Computed values

According to HSE06, the (001) surface of Hf2CrN3 (I4/mmm) (6.6 Å film) has a computed band gap of 0.00 eV.
According to PBEsol, P on the Se site (P_Se) in CdZn2SSe2 (I-4m2) (sublattice concentration 1/10) has a net μ_spin per cell of 0.909 μB and a largest local spin magnetic moment μ_spin of 0.211 μB.
At the r²SCAN level, Ag4Hg2SeSI4 (Cm) shows an average nearest-neighbor distance around S (CN = 4) of 2.483 Å and an average nearest-neighbor distance around Se (CN = 4) of 2.595 Å.
According to PBEsol, the (010) surface of In3Al2N2P3 (Imm2) (5.8 Å thin film) has an E_vac − E_CBM of 4.59 eV.
At the HSE06 level, the (10-10) surface of Sc3IrGa5 (P-62m) (5.7 Å thin film) shows a workfunction of 3.85 eV.
At the LDA level, a neutral Zr monovacancy (V_Zr) in ScAgZrS4 (Imma) (supercell size: 28 atoms, reference: pure elements) (remark: doubtful: it includes the strain energy of another functional's geometry) shows a ΔE_f of 8.81 eV.
According to SCAN+rVV10, In on the Sn site (In_Sn) in Na2SnBr4 (Cmmm) (sublattice concentration 1/4) (remark: doubtful: it includes the strain energy of another functional's geometry) has a substitution energy E_sub of 0.14 eV.
According to HSE06, Ni substituting for Co in CeCo3B2 (P6/mmm) (1 in 18) has a N(E) within ~0.4 eV of E_F of 0.369 states/eV per atom.
According to LDA, neutral interstitial Zr (Zr_i) in Zr5In3 (P63/mcm) (32-site supercell) has a N(E) within ~0.4 eV of E_F of 1.041 states/eV per atom.
According to rev-vdW-DF2, a neutral Ba monovacancy (V_Ba) in Ba2CaBiO6 (R-3) (supercell size: 30 atoms, reference: pure elements) (remark: doubtful: it includes the strain energy of another functional's geometry) has a ΔE_f of 9.86 eV.
According to r2SCAN+D3(BJ)-ATM, RbHgF2Br (P21/m) has a volume of 24.9 Å³ per atom.
According to r2SCAN+D3(BJ), a sheet of VSn2Se6 (R-3) (1L nanosheet) (remark: not the ground state; doubtful) has a N(E) within ~0.2 eV of E_F of 0.343 states/eV per atom.
According to HSE12, the (010) surface of AgZnGaTe3 (Cm) (4.3 Å thin film) has a computed band gap of 2.83 eV.
At the r²SCAN level, a neutral Mg monovacancy (V_Mg) in Mg3PtPd2Zn3 (P-62m) (supercell size: 27 atoms, reference: pure elements) (remark: doubtful) shows a ΔE_f of 1.29 eV.
According to r2SCAN+D3(BJ), MgPd6Zn5 (Cmmm) has a computed band gap of 0.00 eV.
According to PBEsol, the (010) surface of Ba3Pd2Cu2 (C2/m) (4.4 Å thin film) has a N(E) within ~0.2 eV of E_F of 0.536 states/eV per atom.
At the r2SCAN+D3(BJ) level, Se on the N site (Se_N) in MAX-phase Zr2InN (sublattice concentration 1/8) shows a substitution energy E_sub of 3.34 eV.
At the PBEsol level, the (100) surface of Ba2Ag3Se2S2 (I4/mmm) (9.5 Å film) shows a workfunction of 4.88 eV.
At the PET-MAD-S 1.6 (machine-learned potential) level, a neutral Mg antisite on the Pt site (Mg_Pt) (site 4 of 5) in Mg4Pt5Sn6 (Cm) (supercell size: 45 atoms, reference: pure elements) shows a ΔE_f of 2.60 eV.
At the HSE06 level, a sheet of Sb2STe2 shows a computed widest gap in the density of states around E_F of 1.375 eV and a computed HOMO-LUMO energy gap ΔE_HL of 1.375 eV.
At the HLE16 level, the (100) surface of UO3 (P212121) (7.8 Å film) shows an ionisation energy of 9.10 eV.
According to HSE06+D3(BJ), PtSnV2Se8 (C2/m) has a N(E) within ~0.4 eV of E_F of 0.396 states/eV per atom, a spin polarization ratio near the Fermi energy of 37.19 % and a largest local spin magnetic moment μ_spin of 1.843 μB.
At the BEEF-vdW level, Ge on the Ga site (Ge_Ga) in gallium vanadate (Cmcm) (sublattice concentration 1/6) (remark: doubtful: it includes the strain energy of another functional's geometry) shows a substitution energy E_sub of 1.89 eV.
At the r²SCAN level, Ti2Sn (Pnma) shows a cell length a of 5.580 Å, a unit-cell parameter b of 4.559 Å, a c-axis lattice parameter of 8.644 Å, a ρ_calc of 6.478 g/cm^3, an average nearest-neighbor distance of 2.831 Å and a shortest interatomic distance d_min of 2.825 Å.
At the PET-MAD-S 1.6 (machine-learned potential) level, MgIn2Ga2 (P4/mbm) shows an elastic stiffness c44 of 3.96 GPa, a ν (Hill average) of 0.411, a polycrystalline P-wave velocity of 3.068 km s⁻¹, a transverse acoustic velocity v_T in polycrystalline form of 1.191 km s⁻¹ and a θ_D from the mean sound velocity of 143.4 K.
At the LDA level, the (100) surface of GaAl2P2Sb (I-4m2) (4.0 Å thin film) shows an ionisation energy of 5.06 eV.
According to r²SCAN, a neutral Sn monovacancy (V_Sn) (site 1 of 2) in ordered Sn0.75Si0.25O2 (Immm) (36-site supercell) has a computed widest gap in the density of states around E_F of 1.824 eV and a computed HOMO-LUMO energy gap ΔE_HL of 0.000 eV.
According to MACE-MPA-0 (machine-learned potential), a neutral N monovacancy (V_N) (next to 4 In and 2 Y) in Y3ScIn4N8 (Cm) (supercell size: 32 atoms, reference: pure elements) has a ΔE_f of 1.37 eV.
According to PBEsol, MnHfAs2 (P-3m1) has a cell length a of 3.677 Å and a c-axis lattice parameter of 11.94 Å.
According to PBEsol, a neutral O interstitial in Ca4MgAg3 (P4/mmm) (32-atom cell) has a N(E) within ~0.4 eV of E_F of 0.682 states/eV per atom.
At the PET-OMAD-S (machine-learned potential) level, a neutral Y monovacancy (V_Y) in YAu2GaAl (P4/nmm) (supercell size: 30 atoms, reference: pure elements) shows a ΔE_f of 3.66 eV.
According to mBEEF, a neutral Pt monovacancy (V_Pt) (site 2 of 3) in Pt5Al (P4/mmm) (Al-rich limit, 54-atom supercell) (remark: doubtful: it includes the strain energy of another functional's geometry) has a ΔE_f of 1.23 eV.